Computed values

[GFN1-xTB (tight binding)] B2NP [R3m], +1.6% biaxial strain in the (11-20) plane: calculated VBM–CBM gap = 0.93 eV
[BLYP] intermetallic ZnPb [Pmma]: DOS within ~0.2 eV of E_F = 0.479 states/eV per atom, ⟨v_F⟩ = 9.440 10⁵ m/s